First-principles data

the gas-phase dissociative electron attachment e⁻ + HNEtMe → CH3NHCHCH3 + H⁻ (parent molecule: ethylmethylamine) was studied in ωB97M-V//ωB97X-D3(BJ) (remark: not checked against measurements), where its minimum energy thermochemically required for the reaction at 0 K equals 3.05 eV.